formula & space group & system & theory & volume [Å³/atom] \\
\hline
MgCu3ZnSi & R3m & - & r2SCAN meta-GGA & 13.3 \\
InGa3O6 & Pbca & - & r2SCAN meta-GGA & 11.8 \\
cubic Ba7Mo4Tc4O24 & P-43m & - & r2SCAN meta-GGA & 13.2 \\
MoAl & P4/nmm & no spin & r2SCAN meta-GGA & 15.2 \\